Simulation summary

| crystal | space group | functional | volume per atom [Å³/atom] |
|---|---|---|---|
| NiPdSe2 | Pnnm | MS-B86bl | 16.8 |
| Ge<sub>5</sub>CdSe<sub>4</sub>Te<sub>2</sub> | Pmm2 | PET-OMAD-S (machine-learned potential) | 23.2 |